DFT results

interstitial H near the interface of SiO2 on Si0.75Ge0.25(001) strained to Si, 5.4 Å into the amorphous SiO2 from interface 1, bonded to 1 O at charge +1, bonded to 1 Si at charge -1; HSE (remark: one site in one model; shallow levels aren't counted; its depth differs with its charge); stable charge state at the VBM of Si0.75Ge0.25: 1 e; stable charge state for the Fermi level at the Si0.75Ge0.25 conduction band minimum: -1 e